DFT results

Task: estimate the DFT-r2SCAN result for IrCrVSi (F-43m, cubic).
Answer: spectral reflectance R(λ) at 450 nm 62 %, spectral reflectance R(λ) at 550 nm 61 %, spectral reflectance R(λ) at 633 nm 63 % and spectral reflectance R(λ) at 650 nm 62 %

Task: estimate the DFT-r2SCAN result for ZnSr2F6 (P21/c, monoclinic).
Answer: hole mass 6° off the c-axis 15 m₀ and hole effective mass along [010] 22 m₀

Q: What does DFT-r2SCAN give for Pt4CuAl3 (I4/mmm)?
A: The intraband plasma frequency is 5.34 eV, the r.m.s. Fermi speed is 8.97 ×10⁵ m/s, the resistivity–mean free path product (ρλ) is 16.7 ×10⁻¹⁶ Ω m², the plasma frequency along the direction where it is lowest is 4.87 eV, the largest principal value of ω_p is 6.17 eV and the resistivity × MFP along the best axis is 12.3 ×10⁻¹⁶ Ω m².

Q: What does r2SCAN shifted to the HSE06 gap give for ZnNa4O3 (Cc, monoclinic)?
A: The photon energy hν at the 1 per micron onset of direct absorption is 2.82 eV, the calculated absorption onset relative to the band gap is 0.03 eV, the photon energy hν at the 10 per micron onset of direct absorption is 3.80 eV, the 589 nm absorption coefficient due to k-conserving transitions is 0.00 per μm and the ideal solar cell efficiency for a 0.5 μm thick absorber with direct absorption only is 6.7 %.

Task: estimate the DFT-r2SCAN result for PtWZr2 (P4/mmm, tetragonal).
Answer: total DOS at the Fermi energy calculated with SOC 0.63 per eV per atom and E_coh with spin-orbit coupling 6.47 eV/atom

Q: What does DFT-r2SCAN give for Pd4Sb (P-1, triclinic)?
A: The intraband plasma frequency is 4.67 eV, the r.m.s. Fermi speed is 5.47 ×10⁵ m/s, the resistivity–mean free path product (ρλ) is 12.9 ×10⁻¹⁶ Ω m², the plasma frequency along the direction where it is lowest is 4.05 eV, the largest principal value of ω_p is 5.09 eV and the resistivity × MFP along the best axis is 11.4 ×10⁻¹⁶ Ω m².

Q: What does DFT-r2SCAN give for Sc8Ni2Al (C2/m)?
A: The avg. Bader vol. (Sc) is 17.3 Å^3, the avg. Bader vol. (Ni) is 28.6 Å^3 and the avg. Bader vol. (Al) is 36.0 Å^3.

Task: estimate the DFT-r2SCAN result for RhNi2 (Immm, orthorhombic).
Answer: magnetic moment 0.87 μ_B/atom

Q: What does DFT-r2SCAN give for CsCl-type CdTb?
A: The colour parameter L* is 75, the color coordinate a* is 1, the b* coordinate in CIELAB colour space is 2 and the colour coordinate C* (CIELAB) is 2.

Q: What does DFT-r2SCAN give for AmCe2N3 (Immm, orthorhombic)?
A: The total DOS at the Fermi energy calculated with SOC is 1.28 per eV per atom.

Task: estimate the r2SCAN+rVV10 result for AuCuRbBr6 (P1, triclinic).
Answer: ΔE_hull 71 meV atom⁻¹, cohesive energy E_c 2.60 eV/atom, D_calc 4.84 g cm⁻³ and ΔE_f with SOC -0.639 eV/atom

Task: estimate the r2SCAN+rVV10 result for RuBaGe (P4/nmm, tetragonal).
Answer: DOS at E_F 0.41 per eV per atom

Q: What does r2SCAN+U give for CaNbWO6 (Pc)?
A: The modulus of rigidity (G) is 69.3 GPa, the Young's modulus of elasticity is 182 GPa, the transverse contraction ratio is 0.31, the D_calc is 6.04 g cm⁻³, the bulk modulus of elasticity is 159 GPa and the A_U is 2.4.

Q: What does r2SCAN shifted to the HSE06 gap + spin-orbit coupling give for PbCs2At2Cl2 (I4/mmm, tetragonal)?
A: The calculated absorption onset relative to the band gap is 0.00 eV, the photon energy hν at the 10 per micron onset of direct absorption is 2.83 eV, the 589 nm absorption coefficient due to k-conserving transitions is 3.0 per μm and the ideal solar cell efficiency for a 0.5 μm thick absorber with direct absorption only is 24.4 %.

Task: estimate the r2SCAN+rVV10 result for Pu3TeCl7 (P3m1, trigonal).
Answer: valence band edge splitting ΔE_v between spin channels 0.94 eV and energy of the other spin channel's band edge above the conduction band minimum 1.64 eV

Task: estimate the DFT-r2SCAN result for Cs3NdNb2O8 (P-3m1) (remark: 4f levels left out).
Answer: ΔE_hull 12 meV atom⁻¹ and D_calc 4.77 g cm⁻³